{"formula": "AgFeClBr₃", "sg": "P1", "xc": "DFT (r2SCAN)", "computed band gap [eV]": 1.5}